DFT results

## Hf₄CN in I4₁md, tetragonal
r2SCAN meta-GGA results
theoretical density: 12.95 g/cm³
formation energy ΔE_cp relative to the most competing phases: 38 meV atom⁻¹
cohesive energy of the solid: 7.35 eV/atom
density of states at the Fermi level: 0.42 per eV per atom

## BaTeS₃ in Pnma, orthorhombic
r2SCAN+rVV10 results
theoretical density: 4.25 g/cm³
formation energy ΔE_cp relative to the most competing phases: -33 meV atom⁻¹
cohesive energy of the solid: 3.88 eV/atom

## Pd₅CaSi in P4/mmm, tetragonal
r2SCAN meta-GGA results
theoretical density: 8.73 g/cm³
formation energy ΔE_cp relative to the most competing phases: 49 meV atom⁻¹
cohesive energy of the solid: 4.53 eV/atom
density of states at the Fermi level: 0.23 per eV per atom

## ScTa3O9 in P21/m
r2SCAN meta-GGA results
theoretical density: 7.97 g/cm³
formation energy ΔE_cp relative to the most competing phases: 43 meV atom⁻¹
cohesive energy of the solid: 7.34 eV/atom

## Ca₄Sr₈Ba in I4/m, tetragonal
DFT (PBEsol) results
theoretical density: 2.66 g/cm³
formation energy ΔE_cp relative to the most competing phases: 18 meV atom⁻¹
density of states at the Fermi level: 1.06 per eV per atom

## TlAsO₂ in Pca2₁, orthorhombic
r2SCAN+rVV10 results
theoretical density: 7.08 g/cm³
formation energy ΔE_cp relative to the most competing phases: -9 meV atom⁻¹
cohesive energy of the solid: 3.95 eV/atom

## Rb2P3 in Fmmm
r2SCAN+rVV10 results
theoretical density: 2.81 g/cm³
formation energy ΔE_cp relative to the most competing phases: -46 meV atom⁻¹
cohesive energy of the solid: 3.03 eV/atom

## ZrSc₂O₅ in Cmc2₁, orthorhombic
r2SCAN meta-GGA results
theoretical density: 4.02 g/cm³
formation energy ΔE_cp relative to the most competing phases: 22 meV atom⁻¹
cohesive energy of the solid: 7.27 eV/atom

## Ga₂InAs₃ in Cc, monoclinic
r2SCAN+rVV10 results
theoretical density: 5.47 g/cm³
formation energy ΔE_cp relative to the most competing phases: 11 meV atom⁻¹
cohesive energy of the solid: 3.38 eV/atom

## Mo₂LaO₆ in P2₁, monoclinic
r2SCAN+U results
theoretical density: 5.64 g/cm³
formation energy ΔE_cp relative to the most competing phases: 71 meV atom⁻¹

## Hf4MoIr3 in I4/mmm
r2SCAN meta-GGA results
theoretical density: 16.60 g/cm³
formation energy ΔE_cp relative to the most competing phases: 3 meV atom⁻¹
cohesive energy of the solid: 7.47 eV/atom
density of states at the Fermi level: 0.34 per eV per atom

## Ga₂SeS in P3̄m1, trigonal
r2SCAN+D4 results
theoretical density: 4.50 g/cm³
formation energy ΔE_cp relative to the most competing phases: 11 meV atom⁻¹